Simulation summary

compound, symmetry, method, energy of formation [eV per atom], experiment
Zr-Pt-In compound Zr5Pt2In4, Cmmm, r2SCAN, -0.64, -
Ni4GeP, Pnma, r2SCAN, -0.40, -
ThTe2 (thorium telluride), P-3m1, r2SCAN+rVV10, -1.35, -
Ba2YCu2Si2 (barium yttrium copper silicide), R-3m, r2SCAN+rVV10, -0.49, -
Cs8(NO2)(N3)7, Pc, r2SCAN, -0.29, -
K-Ir-Sn compound K3IrSn12, Fm-3, r2SCAN+rVV10, -0.09, -
Mg-Ni-Al compound Mg3Ni2Al, Fd-3m, r2SCAN, -0.32, -
GeO2, Ia-3, r2SCAN, -1.64, "GeO2 (phase not stated): formation enthalpy = -580 kJ/mol, or -2.004 eV/atom (298 K)"
Ca2Al2Ge2Te, P3m1, r2SCANh, -0.85, -
U2V2O9(SeO4)2, P-1, r2SCAN+rVV10, -2.09, -
K2MoO4 (potassium molybdenum oxide), C2/m, r2SCAN+rVV10, -2.30, formation enthalpy = -1498.7 kJ/mol (298 K)
TiNbHgB3 (titanium niobium mercury boride), P-3m1, r2SCAN, -0.73, -
LiVO2(OH)2, P1, r2SCAN+rVV10, -1.94, -
NaLa10Ni2Ru8Si8O, Amm2, r2SCAN, -0.87, -
LaScSi2B2O10, Pc, r2SCAN, -3.16, -
Sc-Ir compound Sc5Ir3, P63/mcm, r2SCAN, -0.88, -
OsAs2Se, P1, r2SCAN, -0.27, -
Mg-Co compound Mg3Co, P63cm, r2SCAN, 0.18, -
Mg2SnSiN4, I-42m, r2SCAN, -0.86, -
Pd2Cu2Zn, R3m, HSE06+D3, -0.38, -
In4HfSe2S6, R3m, r2SCAN+rVV10, -0.95, -
Ag2Pd7F18, P21/c, r2SCAN+rVV10, -1.41, -
Al3NbO4(PO4)2, C2, r2SCAN, -2.89, -
Mg2ScAl5Te5S6, R-3m, HSE06+D3, -1.11, -
Tb-Ni-Ga compound TbNiGa4, Cmcm, r2SCAN, -0.58, -
Ag4Ru4O13 (silver ruthenium oxide), R-3m, r2SCAN, -0.72, -
MgGaAsSe, Pmn21, PBEsol, -0.69, -
Ca(N3)2, Fddd, r2SCAN, -0.21, formation enthalpy = 3.5 kcal/mol (298 K)
LuBi3O6 (lutetium bismuth oxide), C222, r2SCAN+U, -1.88, -
CsRbHf4Zr4N10, P2/m, r2SCAN+rVV10, -1.75, -
MgZn3O4 (magnesium zinc oxide), P-43m, r2SCAN, -1.93, -
Li3InV2O8 (lithium indium vanadium oxide), R3, r2SCAN, -2.40, -